AgBa in No. 63 by DFT (PBEsol) → E_form -0.2 eV atom⁻¹
CuMgP in No. 189 by DFT (PBEsol) → E_form -0.5 eV atom⁻¹
LiMgB3C3 in P6322 by r²SCAN+rVV10 → E_form -0.3 eV atom⁻¹
RbFeSe2 in C2/c by r²SCAN+rVV10 → E_form -0.9 eV atom⁻¹
Tc6C2N in P-62m by DFT (r2SCAN) → E_form -0.1 eV atom⁻¹
Li3Cd4SbTe8 in P-4 by r²SCAN+rVV10 → E_form -0.5 eV atom⁻¹
tetragonal pentatantalum trisilicide by DFT (r2SCAN) → E_form -0.6 eV atom⁻¹ [experimental value: formation enthalpy -76 kcal/mol (298 K)]
Cu3Te4 in No. 164 by r²SCAN+rVV10 → E_form 0.1 eV atom⁻¹
1T-vanadium disulfide by DFT (r2SCAN) → E_form -1.0 eV atom⁻¹
RuCoSr2O6 in No. 127 by DFT (PBEsol) → E_form -1.9 eV atom⁻¹
CaGa in Cmcm by DFT (r2SCAN) → E_form -0.5 eV atom⁻¹
Rb3Mg3CH3Cl8 in No. 25 by r²SCAN+rVV10 → E_form -1.8 eV atom⁻¹
TlMoTaHf in No. 139 by DFT (PBEsol) → E_form 0.0 eV atom⁻¹
Pd3Co2Fe in No. 123 by DFT (r2SCAN) → E_form -0.1 eV atom⁻¹
Hf2Ba3O7 in No. 139 by DFT (r2SCAN) → E_form -3.5 eV atom⁻¹
Nb2HgC in P-3m1 by DFT (r2SCAN) → E_form -0.4 eV atom⁻¹
Mg5SeS4 in R3m by DFT (r2SCAN) → E_form -1.6 eV atom⁻¹
CaZn2Ge2 in I4/mmm by DFT (PBEsol) → E_form -0.3 eV atom⁻¹
V3Sc2Si4 in No. 62 by DFT (r2SCAN) → E_form -0.8 eV atom⁻¹
Mg8Mo16O31N in Cm by r²SCAN+U → E_form -2.2 eV atom⁻¹
BaSrCaMgSi2O8 in P3m1 by DFT (r2SCAN) → E_form -3.3 eV atom⁻¹
Sn2HfBa3O9 in No. 123 by DFT (r2SCAN) → E_form -2.9 eV atom⁻¹
SnIn2ZnO6 in No. 146 by DFT (r2SCAN) → E_form -1.8 eV atom⁻¹
ScSbO4 in P21/c by r²SCAN+rVV10 → E_form -2.6 eV atom⁻¹